compound	case	theory	remark	net per-cycle Sc growth at 300 °C [atoms/nm²]	net per-cycle Sc growth at 400 °C [atoms/nm²]
thermal ALD of ScSi on Sc/Si-terminated ScSi(010) (axes c < a < b) from Sc(MeCp)3, then SiH4, then H2	doses: 10 Pa for 2 s then 100 Pa for 10 s then 100 Pa for 10 s, with 5 s purges	a mean-field microkinetic model on optB88-vdW//rev-vdW-DF2 (worse than guessing on published processes)	this model missed its lab check; the model has no silicide that is richer in Si; growth from the precursor alone may be false; the precursor already loosens a ligand as it lands; the model has no sink for the precursor's carbon, so any that stays limits growth; self-limited growth, with solid SiC favoured	0.16	0.24